First-principles data

Compound; Symmetry; System; Functional; Result
Ta4AuGa; I422; -; MACE-MPA-0 (machine-learned potential); K_0 229 GPa
ordered Nb3Te0.5S0.5; P-3, trigonal; 3:3 superlattice; PET-OMAD-S (machine-learned potential); "shear modulus (VRH average) 74.79 GPa; E_Hill 195.2 GPa; Poisson's ratio ν_H in the Hill approximation 0.305; v_L (polycrystal) 5.499 km/s; transverse wave speed c_T in a polycrystalline solid 2.913 km/s; θ_D from the mean sound velocity 377.8 K"